r2SCAN-D4//ωB97X-D3(BJ) predicts that the gas-phase dissociative ionization e⁻ + MoMeCl3 → MoCl3⁺ + CH3 + 2 e⁻ (remark: not checked against measurements) has an Eth (thermochemical, 0 K) of 11.07 eV.